{"formula": "Si2ON2", "sg": "Imm2", "xc": "r2SCAN+rVV10", "heat of formation [eV per atom]": -1.8, "observed": "Si2ON2 (sinoite, Cmc21): formation enthalpy = -887.5 kJ/mol (298.15 K)"}
{"formula": "cubic NaThCoH6", "sg": "No. 216", "xc": "r2SCAN", "mass density [g/cm3]": 6.26, "energy above the convex hull of competing phases [meV/atom]": 0, "atomisation energy per atom [eV per atom]": 3.28}
{"formula": "Mn5As2Te2", "sg": "P-3m1", "xc": "r2SCAN+rVV10", "site magnetic moment (max.) [μ_B]": 4.39, "saturation magnetisation μ_0M_s [T]": 0.00, "E(lowest non-FM order) − E(FM) [meV per magnetic atom]": -328}
{"formula": "orthorhombic MnMo2O4", "sg": "No. 46", "xc": "r2SCAN", "heat of formation [eV per atom]": -1.9}
{"formula": "monoclinic Na6Mn5Se8", "sg": "No. 5", "xc": "r2SCAN", "remark": "the magnetic order is undecided", "site magnetic moment (max.) [μ_B]": 4.22, "saturation magnetisation μ_0M_s [T]": 0.12, "E(lowest non-FM order) − E(FM) [meV per magnetic atom]": -245}
{"formula": "trigonal AgYTe2", "sg": "No. 164", "xc": "HSE06", "computed E_g^dir [eV]": 1.81}
{"formula": "triclinic ordered ReTe1.5S0.5", "sg": "No. 2", "xc": "r2SCAN+rVV10", "volume per atom [Å³ per atom]": 24}
{"formula": "FeF2", "sg": "I41/amd", "xc": "r2SCAN linear response", "θ_CW (linear response) [K]": -352, "observed": "FeF2 (phase not stated): Curie-Weiss temperature = -117 K (body-centred tetragonal magnetic ion lattice)"}